Formula	System	Functional	Remark	Result
Si(100)-(2×1):H with one H bonded to each Si of every dimer	band of the antisymmetric C-H stretch of CH3 bonded to N (the higher in wavenumber of 2 such; one mode per cell) at the reacting site after the step Si-H* + Hf(NEtMe)4 → Si-Hf(NEtMe)3* + HNEtMe, 1.2 nm² cell	r2SCAN+rVV10	the product may have lower forms	mean length of the stretching bonds 1.094 Å; Cartesian force constant between the bond's two atoms (along the bond) 29.5 eV/Å²
amorphous SiO2 with a surface OH density of 4.1 nm⁻²	band of the O-H stretch of hydrogen-bonded OH bonded to Si (one mode per cell) at the reacting site after the step O-H* + SiPh(OMe)3 → O-SiPh(OMe)2* + MeOH, 1.5 nm² cell	rev-vdW-DF2	one small patch, and a learned potential made the glass; the product may have lower forms	mean length of the stretching bonds 0.990 Å